First-principles data

Task: estimate the rev-vdW-DF2 result for SiH<sub>2</sub>I adsorbed on the PF<sub>3</sub>-precovered Si-terminated CoSi<sub>2</sub>(111) surface (1.8 PF<sub>3</sub>/nm²) (1.12 nm² cell).
Answer: shortest bond from adsorbate Si to surface Co 2.32 Å, shortest bond from adsorbate Si to surface Si 2.82 Å, Si-H bond length within the adsorbate 1.50 Å and Si-I bond length within the adsorbate 2.55 Å